First-principles data

Compound  Space group  Case  Method  Remark  Result
orthorhombic (Pca2_1) Hf₀.₅Zr₀.₅O₂(001) ferroelectric capacitor with N-terminated TiN(111) electrodes at zero bias  -  8 cation planes thick, ordered alloy, rock-salt TiN strained to fit the film, abrupt single-domain model, polarization counted from cubic fluorite, with 1/2 O removed for each outermost cation at its top interface, polarized toward the top interface  LDA on r²SCAN+rVV10 geometries  not checked against measurements; an electrode reconstructed  E⊥ in the film (normal to the film plane, negative if opposing P) 1.1 MV/cm
aluminium nitride (AlN)  -  Ti-on-Al substitution next to a Hf-on-Al substitution, in its lowest form at each charge  HSE06 hybrid DFT  its two charges lie on unlike sites or axes; not checked against measurements  donor level (+/0) above Ev 4.14 eV; ∂(ε(+1/0) − E_VBM)/∂P 12 meV/GPa; pressure coefficient of EC − ε(+1/0) 32 meV/GPa
Cu_i (intralayer) in free-standing monolayer 2H-MoSe₂  -  -  HSE06 hybrid DFT  the same atoms are lower as another defect; not checked against measurements  zero-charge defect formation energy, bulk fcc copper reservoir 4.95 eV
gallium(III) nitride (GaN)  -  H at an interstitial site next to a P-on-N substitution, net spin 1 μB at charge 0 and 0 μB at charge -1, in a metastable form at charge 0  HISS + one-dimensional multiphonon theory with HSE06 coupling  one charge is never the lowest (negative U); such values missed their lab check badly, and real capture can be far faster  electron trapping cross-section at 300 K, direct multiphonon mechanism, trap charge 0 before capture 1.4e-15 cm²
rhombohedral perovskite lanthanum aluminum oxide  -  Nb-on-Al substitution  HSE06 hybrid DFT  -  zero-phonon line for hole capture in charge state +1 3.94 eV; reorganisation energy λ for hole capture by a centre of charge +1 1.03 eV; average phonon energy for hole capture in charge state +1 85 meV; lower bound on the Huang–Rhys factor S for hole capture in charge state +1 12.1; crossing-point barrier for nonradiative multiphonon hole capture by the center in charge state +1 2.05 eV; emission maximum assuming radiative hole capture by a center of charge +1 2.91 eV
aqueous oxidation of the Si-Sb bond of SiH2(OH)-SbH2 (a cluster model of antimony-doped silicon) by ClO⁻  -  3 further explicit waters, etchant at 1 mol/L, an alternative to the lowest path found, multistep oxidation  PBE0-D3(BJ)/SMD//B3LYP-D4  this method missed its lab check; only the oxidant's O transfer was searched, and its Cl transfer may be much faster  maximum Gibbs energy rise from the reactants or any minimum to a later transition state at 25 °C 39.7 kJ mol⁻¹
a-InGaZnO₄ obtained at a quenching rate of 3 K ps⁻¹  -  O atom (bonded to 2 Ga and 2 Zn; 3.06 Å from the defect) at an O vacancy with one H 2.2 Å away (charge -1; as H on metal; the missing O was bonded to 2 Ga and 1 Zn; the metals nearest to the vacant site are Ga at 1.6 Å, Ga at 1.6 Å, Zn at 2.1 Å, Ga at 3.2 Å and Zn at 3.4 Å)  HSE06 on r²SCAN geometries  such values missed their lab check; a learned potential made the glass; metals trap two of the electrons, and in HSE06 such forms are almost never as stable as charge +1  C_Q (e²qQ/h) of ¹⁷O 3.00 MHz
scandium trialuminide (Al₃Sc)  Pm3̄m  L12 structure, in uniaxial strain normal to (100), lateral lattice held  r2SCAN meta-GGA  -  volume strain εV in tension at ε = 1.2% 1.2 %; volume strain εV in tension at ε = 3% 3.0 %; volume strain εV in tension at ε = 6% 6.0 %; volume strain εV in tension at ε = 9% 9.0 %; volume strain εV in tension at ε = 12% 12.0 %
amorphous Ga-Zn mixed oxide with a molar Ga-to-Zn ratio of 1:1  -  Ga atom (bonded to 4 O; 3.85 Å from the defect) (the lower in shift of 2 such) at an O vacancy holding two H (charge +2; as one H on metal and a hydroxyl; the missing O was bonded to 2 Ga and 1 Zn; nearest metals Zn at 1.7 Å, Ga at 1.8 Å, Ga at 3.0 Å, Ga at 3.1 Å and Ga at 3.6 Å)  r2SCAN meta-GGA  not checked against measurements; a learned potential made the glass; includes a lasting rearrangement of the glass; without the cell's charged background, about 0.2 eV higher per unit of positive charge; with the core hole its sign may differ  initial-state Ga 1s core-level binding energy shift relative to the Ga average in the defect-free film -0.25 eV; initial-state Ga 1s core-level binding energy shift relative to the same atom in the defect-free structure -0.02 eV
COOH on F/Ir(211) at an F precoverage of 12.8 atoms/nm²  -  1.09 nm² cell  optB88-vdW//rev-vdW-DF2  the same calculation in rev-vdW-DF2 missed its lab check on clean surfaces  formation energy referenced to gas-phase H₂O, CH₄ and H₂ 1.03 eV; change in adsorbate binding energy from the clean surface (positive = weakened, negative = strengthened) 0.48 eV
carbon (C)  Fd3̄m  substitutional Sc atom, net spin 1 μB at charge 0 and 0 μB at charge -1  r2SCAN meta-GGA  such values missed their lab check  Franck–Condon shift dFC in charge state 0, from the geometry of charge state -1 0.45 eV; HR factor, q = 0, starting at the q = -1 geometry 13; ħΩ (charge 0, 0/-1 configuration coordinate) 34 meV; Franck–Condon shift dFC in charge state -1, from the geometry of charge state 0 0.38 eV; HR factor, q = -1, starting at the q = 0 geometry 16; ħΩ (charge -1, 0/-1 configuration coordinate) 23 meV
isolated Ag adatom on monolayer MoS₂ under 1.5% biaxial tensile strain  -  -  HSE06//r²SCAN+rVV10  the same calculation in r2SCAN+rVV10 missed its lab check on barriers  ΔE_hop, easy direction 0.045 eV
gaseous La(allyl)3  -  name: tris(allyl)lanthanum  ωB97M-V//ωB97X-D3(BJ)  -  contribution of lanthanum 5d atomic orbitals to the molecular orbital holding the excess electron in the relaxed anion 57 %; contribution of carbon 2p atomic orbitals to the molecular orbital holding the excess electron in the relaxed anion 22 %; contribution of lanthanum 6s atomic orbitals to the molecular orbital holding the excess electron in the relaxed anion 14 %; excess-electron MO fraction outside the free atoms' occupied AO shells (optimized anion) 4 %; RMS radius of the excess-electron orbital in the relaxed anion 2.6 Å
amorphous In-Ga mixed oxide with a molar In-to-Ga ratio of 2:1  -  O atom (bonded to 4 In; 2.78 Å from the defect) at an O vacancy holding one H (charge -1; as H on metal; the missing O was bonded to 2 In and 1 Ga; nearest metals In at 1.6 Å, Ga at 1.8 Å, In at 2.2 Å, In at 3.5 Å and In at 3.5 Å)  LAK on r²SCAN geometries  such values missed their lab check; a learned potential made the glass; it may ionize in a larger cell; metals trap two of the electrons, and in HSE06 such forms are almost never as stable as charge +1; the sign means little, as η is near 1  C_Q (e²qQ/h) of ¹⁷O 2.11 MHz
hexagonal lanthanum(III) oxide  P3̄m1  Fe-on-La substitution, net spin 4 μB at charge -1 and 3 μB at charge -2  HSE06 hybrid DFT  it has rearranged away from the named sites; one vibration describes it poorly; the host also self-traps holes; such values missed their lab check  PL band width W(0 K) for hole capture by the -2 state 0.37 eV
In-Ga-Zn oxide (amorphous, 1:2:1 metal atomic ratio)  -  In atom (bonded to 5 O; to 6 O without the defect; 2.84 Å from the defect) at an O vacancy holding one H (charge +1; as H on metal; the missing O was bonded to 1 In and 2 Ga; nearest metals Ga at 1.6 Å, Ga at 2.8 Å, In at 2.8 Å, In at 2.9 Å and Zn at 3.2 Å)  HSE06 on r²SCAN geometries  such values missed their lab check, which had only other elements; a learned potential made the glass  ¹¹⁵In NQCC (C_Q) 335 MHz